Simulation summary

When a native S interstitial (S$_\text{i}$) in RbSbS$_2$ (P$\bar{1}$, No. 2) (growth conditions most conducive to defect formation) is calculated with r²SCAN+rVV10 with HSE06 band edges (remark: further charges may be stable), the defect formation energy with E$_F$ halfway between the VBM and CBM is 0.79 eV.